Computed values

## Cu2ZnSiTe2S2 (P1)
r2SCAN results
E_form: -0.41 eV atom⁻¹

## Sr2ZnGe2O7 (P-421m)
r²SCAN with independent particles and HSE06's gap results
Abbe number Vd: 47.5
polarization-dependent absorption edge shift: 0.12 eV
ε∞ (IPA): 2.93
theoretical maximum solar cell efficiency for a film 500 nm thick: 0.0 %
α(589 nm): 0.00 per μm

## ScHf3O (Pm-3m)
r2SCAN results
atomic volume: 18.4 Å³ per atom

## Ta4CoAs (P4/mcc)
r²SCAN+rVV10 results
E_form: -0.33 eV atom⁻¹